DFT results

* (001) LiAl$_5$Te$_8$ surface in P-42m: DFT (r2SCAN) ionization potential (IP) 4.08 eV